DFT results

| crystal | symmetry | case | method | result |
|---|---|---|---|---|
| GaB3N3As | Cm, monoclinic | at 2 GPa | rev-vdW-DF2 | a-axis lattice constant 13.61 Å; cell parameter along the b axis 2.843 Å; unit-cell parameter c 5.088 Å; calculated density 3.925 g/cm³; average nearest-neighbor distance 1.568 Å; d_min(N–first shell) 1.423 Å |
| WSSe | P-6m2, hexagonal | +2.4% biaxial strain in the (0001) plane | PBE+D3(BJ) | a-axis lattice constant 3.290 Å; unit-cell parameter c 24.68 Å; calculated density 8.466 g/cm³; average nearest-neighbor distance 2.477 Å; d_min(Se–first shell) 2.535 Å; largest Se–ligand distance in the first coordination shell 2.543 Å |
| Mg6S3Te2Se | P31m, trigonal | +0.5% biaxial strain in the (0001) plane | DFT (PBE) | a-axis lattice constant 7.423 Å; unit-cell parameter c 6.865 Å; calculated density 2.921 g/cm³; average nearest-neighbor distance 2.540 Å; d_min(Te–first shell) 2.748 Å; largest Te–ligand distance in the first coordination shell 2.825 Å |
| In2GaAlO6 | R3, rhombohedral | - | DFT (PBEsol) | a-axis lattice constant 5.209 Å; unit-cell parameter c 13.59 Å; calculated density 6.588 g/cm³; average nearest-neighbor distance 1.958 Å; d_min(Ga–first shell) 1.947 Å; largest Ga–ligand distance in the first coordination shell 2.094 Å |